DFT results

At the HSE level, CuNiGaAl (P4mm) shows a ΔH<sub>f</sub> of -0.38 eV atom⁻¹. According to GGA-PBEsol, In4NSb3 (Pmm2) has a ΔH<sub>f</sub> of 0.10 eV atom⁻¹. At the r2SCAN+SOC level, BaCaZn2Ge2 (P-3m1) shows a ΔH<sub>f</sub> of -0.61 eV atom⁻¹. According to PET-OMat-S (machine-learned potential), IrCuGa<sub>4</sub> (I422) has a ΔH<sub>f</sub> of -0.23 eV atom⁻¹. At the r²SCAN level, Sc2Pd2CuAu (Amm2) shows a ΔH<sub>f</sub> of -0.73 eV atom⁻¹. At the HSE level, CaLaRu<sub>2</sub>Sn<sub>2</sub> (P4mm) (remark: doubtful: it includes the strain energy of another functional's geometry) shows a ΔH<sub>f</sub> of -0.58 eV atom⁻¹. At the r²SCAN level, NaAgZnSiTe4 (I-4) shows a ΔH<sub>f</sub> of -0.42 eV atom⁻¹. According to HSE, MoPAs (Cmc2<sub>1</sub>) has a ΔH<sub>f</sub> of -0.49 eV atom⁻¹. At the HSE level, AlSbO4 (Cmcm) (remark: doubtful: two programs disagree under PBEsol) shows a ΔH<sub>f</sub> of -1.92 eV atom⁻¹. According to DFT-LDA, Y<sub>3</sub>IrPd<sub>2</sub>Al<sub>3</sub> (P-62m) (remark: doubtful: it includes the strain energy of another functional's geometry) has a ΔH<sub>f</sub> of -0.91 eV atom⁻¹. According to GGA-PBEsol, Cs<sub>2</sub>MgZnAg<sub>2</sub>Se<sub>4</sub> (C222) has a ΔH<sub>f</sub> of -0.83 eV atom⁻¹. According to optB88-vdW, Zr<sub>2</sub>ZnAl (P4/mmm) (remark: doubtful: it includes the strain energy of another functional's geometry) has a ΔH<sub>f</sub> of -0.37 eV atom⁻¹.